DFT results

Within HSE06+D3, Bi2S3 (R-3m) is found to have a computed least direct gap of 1.11 eV, a density of 6.90 g/cm³ and an energy above competing phases of 49 meV/atom. Experiment gives Bi2S3 (Pnma) a smallest direct gap of 1.7 eV (electrodeposited film). Experiment gives Bi2S3 (bismuthinite, Pnma) a density of 6.78 g/cm³ (natural mineral).